DFT results

pristine (100) surface of TiN, reaction Hf(NMe2)4 → C8H23HfN4* + H* (by C-H scission, on the surface's metal atoms; Hf(NMe2)4 = tetrakis(dimethylamido)hafnium), 1.16 nm² cell / r2SCAN+rVV10 (remark: crowded by its periodic images) / Bader charge of the reacting Ti atom at the transition state: 1.80 e / Bader charge of the reacting C atom at the transition state: 0.16 e / Bader charge of the reacting H atom at the transition state: -0.34 e